According to hybrid DFT (HSE06), a niobium-on-zirconium substitution next to a zirconium vacancy defect in monoclinic ZrO2 (remark: the host may rearrange around Nb_Zr–v_Zr(0)) has a (3−/0) defect level above the top of the valence band of 1.81 eV and a (3−/0) defect level below the bottom of the conduction band of 3.39 eV.

At the r2SCAN with HSE06 band edges level, a magnesium-on-indium substitution in CuInSiS4 (I-4) (remark: further charges may be stable) shows a (1−/0) defect level above the top of the valence band of 0.52 eV and a (1−/0) defect level below the bottom of the conduction band of 2.19 eV.